1. Sr3CuGe2 [Pnma], (001) surface: r2SCAN+rVV10 surface energy 0.80 J/m2
2. Na6PdPb2 [R-3m], (10-11) surface: DFT (r2SCAN) surface energy 0.30 J/m2